LAK with a full core hole on r2SCAN geometries run on amorphous InGaZnO4 of low density (5.53 g/cm³), O atom (neighbours Zn at 1.93 Å (which has 5 O), Zn at 1.95 Å (5 O), Ga at 1.98 Å (5 O), Zn at 2.36 Å (5 O)), defect-free, quenched sample 5, 1 eV broadening, energy scale calibrated to ZnO's measured peak (remark: such values missed their lab check; a learned potential made the glass) finished: photon energy at which the O K-edge absorption cross section first reaches 0.25 Mb = 531.78 eV, spectral centroid E_c of the oxygen K-edge absorption in the range 528 to 548 eV = 538.80 eV, O K-edge XAS peak position (1st of 3 peaks) = 533.9 eV, E_peak (O K-edge XAS, 2nd of 3 peaks) = 539.0 eV, O K-edge absorption peak energy (3rd of 3 peaks) = 542.2 eV